Calculated properties

When Zn₄ZrP₂As₂ (P4/mmm, #123) (+1% biaxial strain in the (001) plane) is calculated with PBEsol, the lattice constant a is 3.937 Å, the unit cell dimension c is 11.31 Å, the D_calc is 5.350 g cm⁻³, the average nearest-neighbour interatomic distance is 2.462 Å, the minimum distance from Zn to its nearest neighbors is 2.353 Å and the maximum first-shell bond length around zinc is 2.784 Å.

We ran PBEsol on CaFe₂O₄ (Cmcm, #63) (+2% uniaxial strain along [001]) and found that its lattice constant a is 3.041 Å, its b-axis lattice constant is 9.536 Å, its unit cell dimension c is 9.927 Å, its D_calc is 4.979 g cm⁻³, its average nearest-neighbour interatomic distance is 2.001 Å and its minimum distance from O to its nearest neighbors is 1.906 Å. In the lab, unstrained CaFe2O4 (Pnma) shows a density of 4.68 g/cm³.

When TaNbP2 (Pmm2) (+1.6% uniaxial strain along [010]) is calculated with PBE, the lattice constant a is 3.304 Å, the b-axis lattice constant is 3.389 Å, the unit cell dimension c is 5.725 Å, the D_calc is 8.697 g cm⁻³, the average nearest-neighbour interatomic distance is 2.551 Å and the minimum distance from Ta to its nearest neighbors is 2.550 Å.

We ran PBE+D3(BJ) on In₃GaSe₂S₂ (P3m1, #156) and found that its lattice constant a is 3.874 Å, its unit cell dimension c is 16.29 Å, its D_calc is 4.991 g cm⁻³, its average nearest-neighbour interatomic distance is 2.553 Å, its minimum distance from Ga to its nearest neighbors is 2.440 Å and its maximum first-shell bond length around gallium is 2.618 Å.

We ran PBEsol on AlAsO₄ (I-4, #82) (+1.6% biaxial strain in the (001) plane) and found that its lattice constant a is 5.204 Å, its unit cell dimension c is 7.478 Å, its D_calc is 2.721 g cm⁻³, its average nearest-neighbour interatomic distance is 1.706 Å, its minimum distance from O to its nearest neighbors is 1.696 Å and its maximum first-shell bond length around oxygen is 1.757 Å. Measurements on unstrained AlAsO4 (P3121) find a density of 3.25 g/cm³.

When WPtS4 (P2/m) (at 6 GPa) is calculated with PBEsol, the lattice constant a is 4.845 Å, the b-axis lattice constant is 3.313 Å, the unit cell dimension c is 6.193 Å, the D_calc is 8.477 g cm⁻³, the average nearest-neighbour interatomic distance is 2.377 Å and the mean bond length between the W site and its 6 nearest neighbours is 2.386 Å.

We ran PBEsol on Ga₂Al₂SnO₈ (C2/m, #12) (+1% biaxial strain in the (001) plane) and found that its lattice constant a is 11.99 Å, its b-axis lattice constant is 3.070 Å, its unit cell dimension c is 9.478 Å, its D_calc is 5.032 g cm⁻³, its average nearest-neighbour interatomic distance is 1.877 Å and its minimum distance from Al to its nearest neighbors is 1.879 Å.

We ran PBEsol on Cs₂LiBiI₆ (P4/mmm, #123) and found that its lattice constant a is 6.047 Å, its unit cell dimension c is 12.09 Å, its D_calc is 4.669 g cm⁻³ and its average nearest-neighbour interatomic distance is 3.185 Å.

We ran PBEsol on Sr₂ZrTiO₆ (Amm2, #38) (at 4 GPa) and found that its lattice constant a is 7.892 Å, its b-axis lattice constant is 5.681 Å, its unit cell dimension c is 5.724 Å, its D_calc is 5.310 g cm⁻³, its average nearest-neighbour interatomic distance is 2.058 Å and its minimum distance from Sr to its nearest neighbors is 2.616 Å.

When Co₄GeSi₃ (P2₁, #4) is calculated with r²SCAN, the lattice constant a is 5.275 Å, the b-axis lattice constant is 5.998 Å, the unit cell dimension c is 5.927 Å, the D_calc is 6.952 g cm⁻³, the average nearest-neighbour interatomic distance is 2.274 Å and the angle β between the conventional lattice vectors a and c is 90.01 degrees.

When Sn₂GeSi₃N₈ (Pm, #6) (-0.5% biaxial strain in the (001) plane) is calculated with PBEsol, the lattice constant a is 7.993 Å, the b-axis lattice constant is 3.069 Å, the unit cell dimension c is 8.118 Å, the D_calc is 4.794 g cm⁻³, the average nearest-neighbour interatomic distance is 1.789 Å and the minimum distance from Si to its nearest neighbors is 1.724 Å.

We ran PBEsol on Hf₅Co₄Ni (P4/mmm, #123) (+3% biaxial strain in the (001) plane) and found that its lattice constant a is 3.207 Å, its unit cell dimension c is 15.04 Å, its D_calc is 12.74 g cm⁻³, its average nearest-neighbour interatomic distance is 2.717 Å, its minimum distance from Co to its nearest neighbors is 2.712 Å and its maximum first-shell bond length around cobalt is 2.723 Å.